monoclinic HfO2 (space group P21/c), Si on Hf's site next to interstitial Li, charge 0, spin 1/2, about C1 symmetry, nucleus: O with 1 Si at 1.64 Å and 2 Hf at 2.10 to 2.19 Å, 1.64 Å from the atom with the most spin; PBEsol on HSE06 geometries (remark: this charge is never the stable one); a_iso(¹⁷O): -53.4 MHz; anisotropic ¹⁷O hyperfine coupling constant b (A∥ = a + 2b): -8.60 MHz; CQ(¹⁷O): -2.87 MHz; spin density integrated over the atom's Voronoi cell: 0.053 electrons
monoclinic zirconia (space group P2₁/c, no. 14), chlorine–fluorine defect pair (Cl_O–F_O), charge -1, spin 1/2, on the O site with 3 Zr at a mean 2.09 Å and the O site with 3 Zr at a mean 2.09 Å, about C1 symmetry, nucleus: O with 4 Zr at 2.15 to 2.26 Å, 3.81 Å from the atom with the most spin; hybrid DFT (HSE06) (remark: this charge is never the stable one); a_iso(¹⁷O): -0.93 MHz; anisotropic ¹⁷O hyperfine coupling constant b (A∥ = a + 2b): -3.45 MHz; CQ(¹⁷O): -0.60 MHz; asymmetry parameter of the electric-field-gradient (EFG) tensor: 0.37; spin density integrated over the atom's Voronoi cell: 0.037 electrons; p-orbital spin population in the atom's PAW sphere: 0.011 electrons
beta-gallium oxide, lithium–zirconium defect pair (Li_Ga–Zr_Ga), charge 0, spin 1/2, on the Ga site with 4 O at a mean 1.84 Å and the Ga site with 6 O at a mean 2.00 Å, about C1 symmetry, nucleus: O with 2 Ga at 1.89 to 2.00 Å and 1 Li at 1.94 Å, with the most spin; r2SCAN on HSE06 geometries (remark: in a test radical the isotropic part was over 25% off the all-electron value); a_iso(¹⁷O): -103 MHz; anisotropic ¹⁷O hyperfine coupling constant b (A∥ = a + 2b): -115 MHz
tetragonal strontium titanate, osmium atom occupying a titanium lattice site, charge -1, spin 1/2, about C4h symmetry, nucleus: O with 2 Ti at 1.92 to 1.99 Å and 2 Sr at 2.66 to 2.71 Å, 4.4 Å from the atom with the most spin, mean of 8 alike; PBEsol on HSE06 geometries (remark: some of the distortion may be the host's own); a_iso(¹⁷O): -0.19 MHz; anisotropic ¹⁷O hyperfine coupling constant b (A∥ = a + 2b): -0.16 MHz; CQ(¹⁷O): -0.54 MHz; spin density integrated over the atom's Voronoi cell: 0.000 electrons
A-type lanthanum oxide, hafnium–vacancy defect pair (Hf_La–v_La), charge -1, spin 1/2, about C1 symmetry, nucleus: O with 1 O at 2.20 Å and 5 La at 2.50 to 2.86 Å, with the most spin; DD-PBE0 on HSE06 geometries (remark: this charge is never the stable one; not fully relaxed); a_iso(¹⁷O): -85.3 MHz; anisotropic ¹⁷O hyperfine coupling constant b (A∥ = a + 2b): -81.4 MHz; CQ(¹⁷O): -8.01 MHz; spin density integrated over the atom's Voronoi cell: 0.521 electrons
alpha-alumina (space group R3̄c, no. 167), interstitial tungsten atom, charge +2, spin 1, about S6 symmetry, nucleus: O with 4 Al at 1.86 to 2.00 Å, 3.3 Å from the atom with the most spin, mean of 6 alike; PBEsol on HSE06 geometries; a_iso(¹⁷O): 0.29 MHz; anisotropic ¹⁷O hyperfine coupling constant b (A∥ = a + 2b): -0.21 MHz; CQ(¹⁷O): 2.18 MHz; spin density integrated over the atom's Voronoi cell: 0.003 electrons
hafnium silicate (space group I4₁/amd, no. 141), silicon–hydrogen defect pair (Si_Hf–Hᵢ), charge 0, spin 1/2, about C1 symmetry, nucleus: O with 1 H at 0.98 Å, 1 Si at 1.64 Å and 1 Hf at 2.28 Å, 2.87 Å from the atom with the most spin; hybrid DFT (HSE06) (remark: this charge is never the stable one); a_iso(¹⁷O): -39.1 MHz; anisotropic ¹⁷O hyperfine coupling constant b (A∥ = a + 2b): -4.79 MHz; CQ(¹⁷O): -6.35 MHz; asymmetry parameter of the electric-field-gradient (EFG) tensor: 0.86; spin density integrated over the atom's Voronoi cell: 0.026 electrons; atomic s spin population ρs (PAW sphere): 0.004 electrons
ZrSiO4 (space group I41/amd), vacancy of O next to a vacancy of O, charge -1, spin 1/2, about C2 symmetry, nucleus: O with 1 Si at 1.62 Å and 2 Zr at 2.13 to 2.26 Å, 3.96 Å from the atom with the most spin, mean of 2 alike; hybrid DFT (HSE06) (remark: this charge is never the stable one); a_iso(¹⁷O): -6.38 MHz; anisotropic ¹⁷O hyperfine coupling constant b (A∥ = a + 2b): -1.04 MHz; spin density integrated over the atom's Voronoi cell: 0.016 electrons; atomic s spin population ρs (PAW sphere): 0.001 electrons; p-orbital spin population in the atom's PAW sphere: 0.004 electrons